First-principles data

We ran DFT (r2SCAN) on the (001) facet of Hf2Nb2C3 [C2/m] (10.7 Å thick) and found that its E_vac − E_F is 3.57 eV.
We ran DFT (LDA) on the (101) facet of ZrTa2Al4 [I4/mmm] (12.6 Å thick) and found that its E_vac − E_F is 4.69 eV.